tantalum(IV) selenide (TaSe2) (space group R-3m) (gap: HSE06, wavelength: 248, period: 100, width: 30, height: 150) was studied in Meep, on r²SCAN, where its polarization extinction ratio (PER) of the wire grid at 248 nm equals 42.9 dB and its wire-grid polarizer transmittance at 248 nm equals 36 %. Within Meep, on r²SCAN, Bi3Pt3O11 (space group Pn-3) is found to have a polarization extinction ratio (PER) of the wire grid at 248 nm of 44.5 dB and a wire-grid polarizer transmittance at 248 nm of 35 %. Li2Ag4Te3 (space group P3m1) was studied in Meep, on r²SCAN+D4 with the gap of HSE06, where its polarization extinction ratio (PER) of the wire grid at 248 nm equals 41.9 dB and its wire-grid polarizer transmittance at 248 nm equals 40 %. Within Meep, on r²SCAN, ReRuOsB6 (space group Ama2) is found to have a polarization extinction ratio (PER) of the wire grid at 248 nm of 40.5 dB and a wire-grid polarizer transmittance at 248 nm of 40 %. Within Meep, on r²SCAN+rVV10 with the gap of HSE06, RbAlTe2 (space group I4/mcm) is found to have a polarization extinction ratio (PER) of the wire grid at 248 nm of 39.5 dB and a wire-grid polarizer transmittance at 248 nm of 34 %. Within Meep, on r²SCAN, Ir5Al3 (space group P4/mmm) is found to have a polarization extinction ratio (PER) of the wire grid at 248 nm of 29.1 dB and a wire-grid polarizer transmittance at 248 nm of 45 %. Within Meep, on r²SCAN with the gap of HSE06, Hg2ZnTe3 (space group Cmc2_1) is found to have a polarization extinction ratio (PER) of the wire grid at 248 nm of 24.8 dB and a wire-grid polarizer transmittance at 248 nm of 45 %. Within Meep, on r²SCAN+rVV10 with the gap of HSE06, Li4PbTe3 (space group R-3m) is found to have a polarization extinction ratio (PER) of the wire grid at 248 nm of 20.3 dB and a wire-grid polarizer transmittance at 248 nm of 44 %. Within Meep, on r²SCAN, BaOsIrB2 (space group I-4m2) (gap: HSE06, wavelength: 248, period: 100, width: 30, height: 200) (remark: a lower bound) is found to have a polarization extinction ratio (PER) of the wire grid at 248 nm of 65.0 dB. Within Meep, on r²SCAN, SrPd3O4 (space group Pm-3n) is found to have a polarization extinction ratio (PER) of the wire grid at 248 nm of 21.5 dB and a wire-grid polarizer transmittance at 248 nm of 48 %. Within Meep, on r²SCAN, Sc4ZrAu5 (space group P4/m) (gap: HSE06, wavelength: 248, period: 100, width: 30, height: 150) is found to have a polarization extinction ratio (PER) of the wire grid at 248 nm of 34.1 dB and a wire-grid polarizer transmittance at 248 nm of 44 %. LiAgMgGeTe4 (space group I-4) (gap: G0W0, wavelength: 248, period: 100, width: 30, height: 150) was studied in Meep, on r²SCAN with the gap of G0W0 from r²SCAN, where its polarization extinction ratio (PER) of the wire grid at 248 nm equals 49.9 dB and its wire-grid polarizer transmittance at 248 nm equals 41 %. KBaPb2Hf2TiTaS12 (space group Pm) (gap: G0W0, wavelength: 248, period: 100, width: 30, height: 150) was studied in Meep, on r²SCAN with the gap of G0W0 from r²SCAN, where its polarization extinction ratio (PER) of the wire grid at 248 nm equals 50.5 dB and its wire-grid polarizer transmittance at 248 nm equals 41 %. Zn3TiVN5 (space group P2_1) was studied in Meep, on r²SCAN with the gap of HSE06, where its polarization extinction ratio (PER) of the wire grid at 248 nm equals 42.1 dB and its wire-grid polarizer transmittance at 248 nm equals 37 %. Within Meep, on r²SCAN with the gap of HSE06, TlBiO2 (space group P2/c) is found to have a polarization extinction ratio (PER) of the wire grid at 248 nm of 43.0 dB and a wire-grid polarizer transmittance at 248 nm of 43 %. Cu4Co3RhO8 (space group R-3m) was studied in Meep, on r²SCAN+U with the gap of HSE06, where its polarization extinction ratio (PER) of the wire grid at 248 nm equals 39.4 dB and its wire-grid polarizer transmittance at 248 nm equals 37 %. G-phase MnAl12 was studied in Meep, on r²SCAN, where its polarization extinction ratio (PER) of the wire grid at 248 nm equals 23.4 dB and its wire-grid polarizer transmittance at 248 nm equals 67 %. Within Meep, on r²SCAN+rVV10, Li2BeSnTe4 (space group Pm) is found to have a polarization extinction ratio (PER) of the wire grid at 248 nm of 34.0 dB and a wire-grid polarizer transmittance at 248 nm of 44 %. Within Meep, on r²SCAN with the gap of HSE06, Sn6SiO8 (space group P63mc) is found to have a polarization extinction ratio (PER) of the wire grid at 248 nm of 29.9 dB and a wire-grid polarizer transmittance at 248 nm of 46 %. Mg2GeTe4 (space group Pnma) (gap: HSE06, wavelength: 248, period: 100, width: 30, height: 150) was studied in an index that was given by hand (remark: with an index that was given by hand), where its polarization extinction ratio (PER) of the wire grid at 248 nm equals 62.9 dB, its wire-grid polarizer transmittance at 248 nm equals 41 %, its film RI at 248 nm equals 2.78 and its k_film(248 nm) equals 1.62. Within Meep, on r²SCAN, Gd2Ir3Zn (space group R-3m) is found to have a polarization extinction ratio (PER) of the wire grid at 248 nm of 25.3 dB and a wire-grid polarizer transmittance at 248 nm of 46 %. La5Zn2O2 (space group Ima2) was studied in Meep, on r²SCAN+rVV10, where its polarization extinction ratio (PER) of the wire grid at 248 nm equals 14.1 dB and its wire-grid polarizer transmittance at 248 nm equals 40 %. Within Meep, on r²SCAN, Ba2Ta5Nb10O32 (space group P-1) (gap: HSE06, wavelength: 248, period: 100, width: 30, height: 150) is found to have a polarization extinction ratio (PER) of the wire grid at 248 nm of 40.7 dB and a wire-grid polarizer transmittance at 248 nm of 38 %. Within Meep, on r²SCAN+rVV10 with the gap of HSE06, chalcopyrite lithium gallium ditelluride is found to have a polarization extinction ratio (PER) of the wire grid at 248 nm of 59.5 dB and a wire-grid polarizer transmittance at 248 nm of 41 %.